First-principles data

When monoclinic platinum digermanide [P21/c, #14] is calculated with DFT-r2SCAN, the D(E) averaged from about 0.4 eV below to about 0.4 eV above E_F is 0.393 states/eV per atom.
When an Al_Mg center in trigonal Mg3La3Au2In [P31m, #157] (1-in-9 replacement) is calculated with DFT-PBEsol, the D(E) averaged from about 0.4 eV below to about 0.4 eV above E_F is 0.717 states/eV per atom.
When an Ag_Nb center (7-fold site) in tetragonal Nb5Se4 [I4/m, #87] (1-in-15 replacement) is calculated with DFT-PBEsol, the D(E) averaged from about 0.4 eV below to about 0.4 eV above E_F is 0.480 states/eV per atom.
When hexagonal SnSiCo6Ge4 [P6/mmm, #191] is calculated with DFT-PBEsol (remark: doubtful), the D(E) averaged from about 0.4 eV below to about 0.4 eV above E_F is 0.565 states/eV per atom.
We ran DFT-PBEsol on monoclinic Ca2PtGe2 [C2/m, #12] and found that its D(E) averaged from about 0.4 eV below to about 0.4 eV above E_F is 0.424 states/eV per atom.
We ran rev-vdW-DF2 on monoclinic YFeI [C2/m, #12] and found that its D(E) averaged from about 0.4 eV below to about 0.4 eV above E_F is 0.612 states/eV per atom, its spin polarization near E_F is 11.03 % and its highest spin moment of any atom is 1.240 μ_B.
We ran GAM on a Cr_Ta center in trigonal tantalum disilicide [P3112, #151] (1-in-9 replacement) and found that its D(E) averaged from about 0.4 eV below to about 0.4 eV above E_F is 0.334 states/eV per atom.
When trigonal SnSi6C [P3m1, #156] is calculated with GFN1-xTB (tight binding), the D(E) averaged from about 0.4 eV below to about 0.4 eV above E_F is 0.322 states/eV per atom.
When tetragonal LaY5Al4 [P4/mmm, #123] is calculated with DFT-r2SCAN, the D(E) averaged from about 0.4 eV below to about 0.4 eV above E_F is 0.640 states/eV per atom.
When a P_As center (next to 1 As and 3 Pd) in rhombohedral IrPd3As8 [R-3, #148] (1-in-16 replacement) is calculated with DFT-r2SCAN, the D(E) averaged from about 0.4 eV below to about 0.4 eV above E_F is 0.305 states/eV per atom.
We ran DFT-r2SCAN on hexagonal Nb4VN5 [P-6m2, #187] and found that its D(E) averaged from about 0.4 eV below to about 0.4 eV above E_F is 0.150 states/eV per atom.
We ran r2SCAN+SOC on an As_Sn center in tetragonal La9AlSn2 [P4/mmm, #123] (1-in-4 replacement) and found that its D(E) averaged from about 0.4 eV below to about 0.4 eV above E_F is 1.134 states/eV per atom.
When orthorhombic Zn4InPbSi2As8 [Amm2, #38] is calculated with DFT-r2SCAN, the D(E) averaged from about 0.4 eV below to about 0.4 eV above E_F is 0.299 states/eV per atom and the mixing energy relative to Zn2InSiAs4 and Zn2PbSiAs4 in the I-42m structure is -1.410 meV atom⁻¹.
We ran mBEEF on a Rh_Ir center in tetragonal Mg4IrZn [I4/m, #87] (1-in-10 replacement) and found that its D(E) averaged from about 0.4 eV below to about 0.4 eV above E_F is 0.420 states/eV per atom.
We ran DFT-HSE06 on HfCrAl4 [Pmma] and found that its D(E) averaged from about 0.4 eV below to about 0.4 eV above E_F is 0.339 states/eV per atom, its spin polarization near E_F is -27.71 % and its highest spin moment of any atom is 2.534 μ_B.
When a N_C center (next to 5 Al) in rhombohedral Al4Zr2C5 [R-3m, #166] (1-in-15 replacement) is calculated with DFT (LDA), the D(E) averaged from about 0.4 eV below to about 0.4 eV above E_F is 0.115 states/eV per atom.